DFT results

Ge5Si3 [P3m1] by GFN1-xTB (tight binding) => lowest zone-center optical phonon frequency (negative if imaginary) 47.54 1/cm
Hg2Cd2O3Te [P4/mmm] by MACE-MPA-0 (machine-learned potential) => lowest zone-center optical phonon frequency (negative if imaginary) -157.4 1/cm
Cd2HgSTe2 [P3m1] by Stillinger-Weber (force field) => lowest zone-center optical phonon frequency (negative if imaginary) 41.49 1/cm
lead mercury selenide Pb3HgSe4 [R-3m] by MACE-MPA-0 (machine-learned potential) => lowest zone-center optical phonon frequency (negative if imaginary) 24.64 1/cm
magnesium nickel oxide MgNiO2 [R-3m] by PET-OMat-S (machine-learned potential) => lowest zone-center optical phonon frequency (negative if imaginary) 225.7 1/cm
ZrSnPt2S8 [C2/m] by GFN1-xTB (tight binding) => lowest zone-center optical phonon frequency (negative if imaginary) -31.04 1/cm
MoCu5 intermetallic [Cm] by PET-OMat-S (machine-learned potential) => lowest zone-center optical phonon frequency (negative if imaginary) 76.27 1/cm
BiSbSe3 [R3m] by rev-vdW-DF2 => lowest zone-center optical phonon frequency (negative if imaginary) 46.72 1/cm
Al3P2As [I-4m2] by GGA-PBEsol => lowest zone-center optical phonon frequency (negative if imaginary) 101.8 1/cm, ε_∞ (isotropic average) 8.716, direction-averaged n(0) 2.952
ordered Nb0.5Ta0.5C [P4/mmm] by GGA-PBE => lowest zone-center optical phonon frequency (negative if imaginary) 176.8 1/cm
copper aluminum telluride CuAlTe2 [P3m1] by PET-OMAD-S (machine-learned potential) => lowest zone-center optical phonon frequency (negative if imaginary) 35.28 1/cm
bismuth telluride Bi2Te3, two-dimensional crystal by GGA-PBE => lowest zone-center optical phonon frequency (negative if imaginary) 35.49 1/cm
TiW [Pm-3m], +2.4% uniaxial strain along [111] by GGA-PBE => lowest zone-center optical phonon frequency (negative if imaginary) 231.4 1/cm
Al2NP [R3m], biaxially strained by +1.5% in the (0001) plane by GGA-PBEsol => lowest zone-center optical phonon frequency (negative if imaginary) 148.7 1/cm
Cd2SnS2Se [P3m1] by GGA-PBE => lowest zone-center optical phonon frequency (negative if imaginary) 36.33 1/cm
zinc-blende GaAs [F-43m], +1.6% uniaxial strain along [110], other dimensions held by LDA => lowest zone-center optical phonon frequency (negative if imaginary) 264.4 1/cm
fluorite-type PtSn2 [Fm-3m] by GGA-PBEsol => lowest zone-center optical phonon frequency (negative if imaginary) 130.3 1/cm
barium gold indium arsenide BaAuInAs2 [P3m1], -3% strain applied along the [0001] axis by GGA-PBEsol => lowest zone-center optical phonon frequency (negative if imaginary) 38.65 1/cm
TiRuIrAl intermetallic [P4mm] by GGA-PBE => lowest zone-center optical phonon frequency (negative if imaginary) 138.5 1/cm
Na4HgTl3 intermetallic [P-4m2] by PET-OMAD-S (machine-learned potential) => lowest zone-center optical phonon frequency (negative if imaginary) 15.33 1/cm
strontium lead titanium oxide Sr2PbTiO6 [P4/mmm] by SevenNet-l3i5 (machine-learned potential) => lowest zone-center optical phonon frequency (negative if imaginary) -286.1 1/cm
cubic NbC, +1.6% (001) biaxial strain, out-of-plane dimension fixed by MEAM (force field) => lowest zone-center optical phonon frequency (negative if imaginary) 512.4 1/cm
titanium tantalum niobium carbide TiTa2NbC4 [P2/m] by PET-MAD-S 1.6 (machine-learned potential) => lowest zone-center optical phonon frequency (negative if imaginary) 98.29 1/cm
LiLaIn6 [P4/mmm], +2% uniaxial strain along [110] by MACE-MPA-0 (machine-learned potential) => lowest zone-center optical phonon frequency (negative if imaginary) 44.00 1/cm
PtS-type PtO by GGA-PBEsol => lowest zone-center optical phonon frequency (negative if imaginary) 133.5 1/cm
In2GaP3 [Imm2], -2.4% uniaxial strain along [001] by LDA => lowest zone-center optical phonon frequency (negative if imaginary) 67.56 1/cm
NaAgO [I4/mmm], started as I-4m2 by GGA-PBEsol => lowest zone-center optical phonon frequency (negative if imaginary) 55.95 1/cm, ε_∞ (isotropic average) 4.670, direction-averaged n(0) 2.161
ordered Sn0.25Si0.75O2 [C2] by rigid-ion Morse (force field) => lowest zone-center optical phonon frequency (negative if imaginary) 87.43 1/cm
w-BN [P63mc] by PET-OMAD-S (machine-learned potential) => lowest zone-center optical phonon frequency (negative if imaginary) 446.0 1/cm
Mo2Ta2CN3 [P3m1] by MACE-MPA-0 (machine-learned potential) => lowest zone-center optical phonon frequency (negative if imaginary) 57.55 1/cm
SrNbSbS6 [P312] by LDA => lowest zone-center optical phonon frequency (negative if imaginary) -64.93 1/cm
lead cadmium selenide PbCdSe2 [R3m] by SevenNet-l3i5 (machine-learned potential) => lowest zone-center optical phonon frequency (negative if imaginary) 18.17 1/cm